Simulation summary

Compound & Space group & Case & Method & Remark & Result \\
\hline
β-Si$_{3}$N$_{4}$(10$\bar{1}$0) (NH$_{2}$: 4.5 nm⁻², NH: 4.5 nm⁻²) & - & band of the wag of NH2 bonded to Si (one mode per cell) at the reacting site after the step N-H* + SiMe3(NMe2) → N-SiMe3* + HNMe2, in-plane cell area of 1.3 nm² & HSE06-D3(BJ) & not checked against measurements; the product may have lower forms; less sure, as it couples to atoms that were held & infrared intensity (per cell, field normal to the surface) 30 km/mol \\
cleavage of the Si–H bond in the SiGe cluster model SiH(GeH$_{3}$)(OH)–H by HF in aqueous solution & - & plus 3 explicit H2O, etchant conc. 1 M, proceeding associatively & r²SCAN-D4/SMD//B3LYP-D4 & this method missed its lab check; in ωB97M-V/SMD it lies below a neighboring minimum, so is no barrier from that side & Gibbs energy of the first transition state relative to the separated reactants (Si-F forms and 2 H transfers, 25 °C) 47.3 kJ/mol \\
amorphous TiSi2O6 & - & one H2O molecule, at one cell's lowest site, centred 2.46 Å from the nearest atom of the undisturbed glass, closest contact H to O 2.10 Å & r²SCAN+rVV10 & not checked against measurements; a learned potential made the glass; bonds of the glass change & solution energy (from the free gas, negative if bound) -1.11 eV; zero-point correction to the solution energy 0.12 eV \\
3C-silicon carbide & - & Cr on the Si site, total magnetic moment 1 μB for q = +1 and 2 μB for q = 0 & r²SCAN + one-dimensional multiphonon theory with HSE06 coupling & other routes probably dominate; such values missed their lab check badly, and real capture can be far faster & direct multiphonon capture cross-section at 300 K (hole capture at charge 0) 1.9e-22 cm² \\
zircon (ZrSiO$_{4}$) & - & Be on the Zr site & DD-RSH-CAM & - & highest stable charge 3 e; lowest stable charge -2 e \\
amorphous WO3 & - & reaction W-O + NH3 → W-NH2 + H-O of one molecule with one W-O bond, at one 1.7 Å bond picked as typical, with the attacked W bonded to 5 O, and the leaving O to 1 W & r²SCAN+rVV10 & not checked against measurements; a learned potential made the glass; its cells are open ones, with large voids; the search is unsure in glasses with a metal & energy of the molecule beside the bond before it reacts (relative to the free gas and the empty glass) -1.29 eV \\
gas-phase dissociation Ru(CO)(tBu-dad)⁻ → Ru(CO) + tBu-dad⁻ & - & tBu-dad: 1,4-di-tert-butyl-1,4-diazabutadiene & ωB97M-V//ωB97X-D3(BJ) & not checked against measurements & dissociation energy at 0 K 3.23 eV \\
hydrolytic scission of the Si–C bond of Si(OH)$_{2}$F–CH$_{3}$, a molecular model of low-k organosilicate glass, promoted by ethylenediamine (EDA) in water & - & plus 3 explicit H2O, etchant conc. 1 M, proceeding associatively & ωB97M-V/SMD//B3LYP-D4 & this method missed its lab check & electronic energy of the reactant complex relative to the separated reactants -60.2 kJ/mol; electronic energy of the first transition state relative to the separated reactants (Si-O forms and 2 H transfers) -15.0 kJ/mol; electronic energy of the intermediate relative to the separated reactants (adduct) -44.4 kJ/mol; electronic energy of the second transition state relative to the separated reactants (Si-C breaks and 2 H transfers) 74.0 kJ/mol; electronic energy of the product complex relative to the separated reactants -143.3 kJ/mol \\
a regular Ge-Ge bond with added F near the interface of nitrided GeO2 on Ge(001) & - & 1.1 Å into the Ge from interface 2 & HSE06 & one site in one model; the passivant doesn't stay bonded at the defect; not checked against measurements & binding energy (positive if bound) relative to a free F atom (Fermi level at the CBM of Ge) 3.33 eV \\
surface reaction CCCHO* + O* ⟶ CCCO* + OH* on the Rh(100) slab & - & - & RPBE//rev-vdW-DF2 & not checked against measurements & reaction energy (each species adsorbed separately) -0.32 eV \\
bare TiN(100) surface & - & surface Ti atom (bonded to 5 N, and to Cl of the adsorbate; 0.1 Å below the adsorbate-free surface's top heavy atom; one of 3 alike) beside the adsorbed product of the step ZrCl4 → ZrCl3* + Cl*, 0.86 nm⁻² coverage & r²SCAN+rVV10 & the product may have lower forms & shortest bond length Ti-N 2.05 Å; longest bond length Ti-N 2.21 Å; bond length Ti-Cl (to the adsorbate) 2.69 Å \\
indium(III) phosphide & - & migration of the Ca$_{In}$–v$_{In}$ pair, path: the lowest for long-range travel, charge -4 & PBEsol & the pair may not be bound; a rival form or path lies close; the same calculation in r2SCAN missed its lab check & migration volume (positive if pressure raises the barrier) -3.9 Å³; slope of the migration barrier with tensile biaxial strain in the (001) plane (minimum over orientations) -41 meV/%; slope of the migration barrier with tensile biaxial strain in the (001) plane (maximum over orientations) 96 meV/%; slope of the migration barrier with tensile strain under uniaxial stress along [110] (minimum over orientations) -28 meV/%; slope of the migration barrier with tensile strain under uniaxial stress along [110] (maximum over orientations) 86 meV/% \\
rutile GeO2 & P42/mnm & vanadium (V, which isn't a vacancy) on Ge's site, in its lowest form at each charge & r2SCAN & the supercell may bias an open shell's anisotropy; not checked against measurements & slope of the formation energy with tensile biaxial strain in the (001) plane (charge -1, Fermi level at the valence band top) -55 meV/%; slope of the formation energy with tensile strain under uniaxial stress along [100] (charge -1, Fermi level at the valence band top) -15 meV/% \\
HfO$_{2}$/Ge(001) interface with a nearby oxygen vacancy & - & 0.4 Å into the amorphous HfO2 from interface 1, the upper (001) face of Ge against HfO2, at a site bonded to 2 Ge + 1 Hf & HSE06 & one site in one model & net spin moment (charge state -2) 0.00 μB; shortest distance across the vacancy, Ge-Ge (charge state -2) 3.41 Å \\
clean α-Al$_{2}$O$_{3}$(0001) surface & - & reaction Al* + 3 HCl(g) + 2 PEt3(g) → Al vacancy holding 3 H + AlCl3(PEt3)2(g) at a top Al atom (originally bonded to 3 O), surface area of 1.37 nm² per cell & rev-vdW-DF2//r²SCAN+rVV10 & not checked against measurements & overall reaction energy per atom removed -3.48 eV \\
a-InGaZnO (In:Ga:Zn = 1:3:6) & - & H atom (neighbours Zn at 1.66 Å (which has 3 O), Zn at 1.76 Å (3 O); nearest O at 2.67 and 2.84 Å) at an O vacancy holding one H (charge 0; as H on metal; the missing O was bonded to 1 Ga and 3 Zn; nearest metals Zn at 1.8 Å, Zn at 2.0 Å, Ga at 2.2 Å, Zn at 2.5 Å and Zn at 3.2 Å) & LAK on r²SCAN geometries & a learned potential made the glass; this form is never the stable one in HSE06 & net s spin on the atom (in its PAW sphere) 0.016 electrons \\
Si dangling bond (backed by two Si and one Ge) with added H near the interface of SiO2 on Si0.5Ge0.5(001) strained to Si & - & depth in Si$_{0.5}$Ge$_{0.5}$ = 0.8 Å, relative to interface 2 & r2SCAN & one site in one model; this method missed its lab check & Si-H bond length (charge state 0) 1.480 Å; harmonic Si-H stretch wavenumber (charge state 0) 2243 cm-1; anharmonic Si-H stretch wavenumber (charge state 0) 2180 cm-1; harmonic Si-D stretch wavenumber (charge state 0) 1614 cm-1; anharmonic Si-D stretch wavenumber (charge state 0) 1581 cm-1 \\
germanium–germanium bond cleavage of GeH(GeH$_{3}$)$_{2}$–GeH$_{3}$ by acid hydrolysis with H$_{3}$O⁺ in water, modelling germanium & - & 3 additional explicit water molecules, 1 M etchant, dissociative pathway & PBE0-D3(BJ)/SMD//B3LYP-D4 & this method missed its lab check; the change with temperature is unreliable; ωB97M-V's barriers for Ge and SiGe are far above those from measured etch rates & log10 of the Eyring rate per bond in s⁻¹ (80 °C, 1 mol/L of etchant) -16.3; log10 of the Eyring rate per bond in s⁻¹ (160 °C, 1 mol/L of etchant) -12.5 \\
InAl3P4 & P-43m & Pd on Al's site, an ordered alloy & r²SCAN with HSE06 band edges & less sure for a partly filled d or f shell; a charge may not be stable; the host's gap may be too narrow & transition level above valence band (+2/+1) 0.01 eV; transition level below conduction band (+2/+1) 2.39 eV \\
Si(110) with each surface Si atom capped by one hydrogen atom & - & reaction Si-H* + Si2Cl6 → Si-Si(SiCl3)Cl2* + HCl (ligand exchange on a hydrogen-ended surface; SiCl3 = trichlorosilyl), in-plane supercell area of 1.25 nm² & transition-state theory on r²SCAN+rVV10 & not checked against measurements & log10 of the rate constant of crossing the barrier in s⁻¹ (from the adsorbed state, 300 °C) -9.1; log10 of the rate constant of crossing the barrier in s⁻¹ (from the adsorbed state, 400 °C) -5.9 \\
the reaction AlI3* → AlI2* + I* on Al/Ir-terminated IrAl(110) precovered with 3.9 Al per nm² & - & 1.02 nm² cell & r²SCAN+rVV10//rev-vdW-DF2 & the same calculation in rev-vdW-DF2 missed its lab check on clean surfaces' barriers & energy of the transition state relative to the gas-phase reactant -2.68 eV; energy of the transition state less that on the clean surface, both relative to the gas 0.91 eV \\
gallium(III) nitride & - & pair made of Mn on the Ga site and Ge on the Ga site, total magnetic moment 3 μB for q = +2 and 4 μB for q = +1 & HISS & the pair isn't bound at some charges; such values missed their lab check & vertical emission energy if radiative (electron capture at charge +2) 2.87 eV; vertical photoionization energy (hole release from charge +2) 1.19 eV \\
the aqueous cleavage of the Ga-N bond of Ga(OH)2(H2O)-NH2 (a cluster model of GaN) by HF & - & 3 further explicit waters, etchant at 1 mol/L, a path on which the metal first binds the new group & r²SCAN-D4/SMD//B3LYP-D4 & this method missed its lab check; includes the metal's uptake of water; the metal may hold too few waters & Gibbs energy of the reactant complex relative to the separated reactants (25 °C) 2.3 kJ/mol \\
pentatungsten trisilicide & #140 & W$_{5}$Si$_{3}$-type phase, stretched in the [001] direction under uniaxial stress conditions & r2SCAN & past the first instability in r2SCAN & true tensile stress (at 37.5% tensile strain) 32.2 GPa; true tensile stress (at 40% tensile strain) 32.2 GPa; true tensile stress (at 42.5% tensile strain) 31.9 GPa; true tensile stress (at 45% tensile strain) 31.2 GPa \\
short-circuited Pt(111)/wurtzite AlN(0001)/Pt(111) capacitor & - & 8 cation planes thick, fcc Pt strained to fit the film, abrupt single-domain model, with 1/3 N removed and 1/3 O added for each outermost cation at its top interface & r²SCAN+rVV10 & not checked against measurements; an electrode reconstructed; such voltages were far off in lab checks, mostly with the wrong sign & built-in voltage (top electron barrier minus bottom, at zero displacement field) -0.47 V \\
hexagonal La2O3 & P-3m1 & Y on La's site next to Zr on La's site, charge 0, spin 1/2, about Cs symmetry, nucleus: Zr with 5 O at 2.06 to 2.13 Å, part of the defect and with the most spin & PBEsol on HSE06 geometries & this charge is never the stable one; the sign means little, as η is near 1 & quadrupole coupling eQVzz/h of ⁹¹Zr -48.0 MHz \\
polar orthorhombic (Pca21) HfO2 with In on 6.25% of the cation sites and compensating vacancies on 1.56% of the O sites & - & (001) film at -2% biaxial strain, one quasi-random Hf30In2O63 cell, uniform polarization reversal with the polar and spacer layers swapping roles & r²SCAN+rVV10 & - & volume per cation site (at the transition state) 32.35 Å³; theoretical band gap (at the transition state) 4.2 eV \\
cubic SrTiO$_{3}$ (Pm-3m) with Sn at 6.25% of the Ti positions and a dopant density of 1.0 × 10²¹ /cm³ & - & neutral dopants in a periodic supercell, undoped r2SCAN lattice parameters, without SOC & LAK on r²SCAN geometries & not checked against measurements; forms that distort the whole host were lower & shift on doping of the lowest level into which the conduction band edge splits 0.056 eV; spectral weight of the lowest level into which the conduction band edge splits 75 %; shift on doping of the second-lowest level into which the conduction band edge splits 0.348 eV; spectral weight of the second-lowest level into which the conduction band edge splits 18 % \\
otherwise unpassivated InN(10$\bar{1}$0) surface & - & reaction OH* + H* → O* + H2(g) (elimination from an adsorbed fragment; the group's H leaves with the other site's H) at two bonded surface atoms (In-OH and N-H), A = 1.61 nm² per surface cell & r²SCAN+rVV10 & the surface rearranged as it relaxed & H-H distance at the transition state (a bond that the reaction forms) 0.86 Å; O-H distance at the transition state (a bond that the reaction breaks) 1.47 Å; N-H distance at the transition state (a bond that the reaction breaks) 2.13 Å; lower bound on the transition state's imaginary frequency 653 cm-1 \\
amorphous InGaZnO4 of low density (4.75 g/cm³) & - & nearest metal to an H on metal at an O vacancy holding one H (charge -1; with two electrons trapped on metals) & r²SCAN ΔSCF & not checked against measurements; a learned potential made the glass; some sites may ionize in a larger cell; most sites are probably less stable than at charge +1 & scatter (1σ) of the core-level Zn 2p binding-energy shift (over 5 sites where that is Zn) 0.42 eV \\
the aqueous cleavage of the Si-N bond of Si(OH)F2-NHSiH3 (a cluster model of silicon nitride) by HF2⁻ with NH4⁺ & - & 3 further explicit waters, etchant at 1 mol/L, its parts already together, associative path & ωB97M-V/C-PCM//B3LYP-D4 & this method missed its lab check & Gibbs energy of the third intermediate relative to the separated reactants (adduct, 25 °C) -14.2 kJ/mol; Gibbs energy of the fourth transition state relative to the separated reactants (Si-N breaks and H transfer, 25 °C) 2.2 kJ/mol; Gibbs energy of the product complex relative to the separated reactants (25 °C) -37.1 kJ/mol \\
amorphous In-Ga oxide (In:Ga = 1:1) & - & Ga atom (bonded to 4 O; to 5 O without the defect; 3.35 Å from the defect) at interstitial H (charge -1; as H on metal; nearest metals In at 1.8 Å, In at 2.1 Å, In at 3.1 Å, Ga at 3.3 Å and Ga at 3.3 Å) & LAK on r²SCAN geometries & such values missed their lab check; a learned potential made the glass; usually not the lowest form at this charge; includes a lasting rearrangement of the glass & quadrupole coupling C_Q of ⁷¹Ga -15.3 MHz \\